rev-vdW-DF2//r²SCAN+rVV10 run on adsorbate-free Cu(110), reaction CoCp(CO)2 → Co(C5H5)(CO)* + CO* (dissociative adsorption), periodic surface cell, 1.08 nm² (remark: r2SCAN+rVV10 missed its lab check on barriers; a higher saddle may lie on the way; a structure isn't fully relaxed) finished: TS energy vs. separated reactants = -1.09 eV, activation energy of the reverse reaction = 0.48 eV
PBEsol on HSE06 geometries run on ZB GaAs, iron interstitial, charge +1, spin 3/2, about C3v symmetry, nucleus: Fe with 4 Ga at 2.56 to 2.62 Å and 6 As at 2.78 to 2.89 Å, part of the defect and with the most spin finished: local spin population from Voronoi analysis = 2.672 electrons
LAK on r²SCAN geometries run on amorphous InGaZnO_x (In/Ga/Zn molar ratio 2/3/1), O atom (bonded to 1 In and 2 Ga; 3.31 Å from the defect) at an O vacancy (charge +2; the missing O was bonded to 2 In and 2 Ga; nearest metals Ga at 2.2 Å, In at 2.4 Å, In at 2.5 Å, Ga at 3.0 Å and Ga at 3.3 Å) (remark: such values missed their lab check; a learned potential made the glass) finished: ¹⁷O NMR quadrupolar coupling parameter C_Q = 5.31 MHz
PBEsol ΔSCF on r²SCAN+rVV10 geometries run on fluorinated m-HfO2(-111) at a coverage of 18.3 F atoms nm⁻², surface Hf atom (bonded to 4 F and 4 O; 2.2 Å below the adsorbate-free surface's top heavy atom) beside intact adsorbed ClF3, adsorbed at an areal density of 0.76/nm² (remark: its lab check passed, but had no case like this; the surface is metastable, as it has a lower form; partly dissociated, with a bond stretched by over 18%; its calibration, in a metal, may not carry over; a bond of the surface opens; less sure for a transition metal in a compound) finished: BE(Hf 4f7/2) relative to E_vac of the surface prior to adsorption (single-line experimental calibration) = 24.21 eV